| crystal | space group | system | theory | remark | lattice relaxation energy in charge state +1, starting from the relaxed structure of charge state 0 [eV] | dimensionless Huang–Rhys coupling constant S for the defect relaxing in charge state +1 from its charge 0 geometry |
|---|---|---|---|---|---|---|
| monoclinic HfO2 | P21/c | Y on Hf's site, net spin 2 μB at charge +1 and 1 μB at charge 0 | DD-r2SCAN | the same atoms are lower as another defect; from an extrapolated curve; such values missed their lab check | 1.22 | 41 |